Computed values

Ti2CN (space group R-3m)
functional: linear response in PBEsol
electron-phonon mass enhancement parameter λ: 0.44

Ti8ON3 (space group P2/m), spin-orbit: if heavy
functional: linear response in r2SCAN
electron-phonon mass enhancement parameter λ: 0.32

Hf3Ge2 (space group P4/mbm)
functional: linear response in r2SCAN
electron-phonon mass enhancement parameter λ: 0.48

La2ZnBi4 (space group P-4m2)
functional: linear response in PBEsol
electron-phonon mass enhancement parameter λ: 0.32

Dy4AsS3 (space group Pm-3m)
functional: linear response in r2SCAN
electron-phonon mass enhancement parameter λ: 0.50

Ba3ZnGa (space group Cmcm)
functional: linear response in PBEsol
electron-phonon mass enhancement parameter λ: 0.37

ZrNbC2 (space group C2/m), spin-orbit: if heavy
functional: linear response in r2SCAN
electron-phonon mass enhancement parameter λ: 0.62

Li3Sc5O8 (space group P-4m2), spin-orbit: if heavy
functional: linear response in r2SCAN
electron-phonon mass enhancement parameter λ: 0.38